Calculated properties

TlRuBa2O6 (space group Fm-3m, cubic)
functional: MACE-MPA-0 (machine-learned potential)
remark: not the ground state; without LO-TO splitting
ω_max(Γ): 627 cm⁻¹

TaScC2 (space group R-3m, rhombohedral)
functional: PBEsol
cell volume per atom: 11.4 Å3/atom

Zr4Cr (space group R-3m)
functional: r2SCAN
remark: doubtful: two programs disagree under PBEsol
density: 6.731 g cm⁻³

Ti5GaAl4 (space group P4/mmm)
functional: r2SCAN
cell volume per atom: 15.9 Å3/atom

KRbSe (space group F-43m)
functional: PBEsol
bulk modulus B: 17 GPa

PtTa3N (space group Pmmm, orthorhombic)
functional: MACE-MPA-0 (machine-learned potential)
remark: without LO-TO splitting
ω_max(Γ): 480 cm⁻¹

PdWTiHf (space group P4mm, tetragonal)
functional: MS2
computed energy gap: 0.00 eV

Cs5HBr4 (space group C2/m, monoclinic)
functional: SevenNet-l3i5 (machine-learned potential)
enthalpy of formation: -1.54 eV per atom

ordered Sc0.75Al0.25N (space group R-3m, rhombohedral)
functional: PBEsol
cell volume per atom: 10.4 Å3/atom

ordered Zn0.25Hg0.75Se (space group Amm2, orthorhombic)
functional: LDA
enthalpy of formation: -0.25 eV per atom

TiNH (space group F-43m, cubic), +1.5% shear deformation between [001] and [110]
functional: LDA
wavenumber of the lowest-lying optical phonon at the Brillouin zone centre (negative if imaginary): 148.7 cm⁻¹

HfK2Cl2I4 (space group C2/m, monoclinic), uniaxially strained by -2.4% along [001]
functional: GW (G₀W₀@r2SCAN)
computed energy gap: 4.28 eV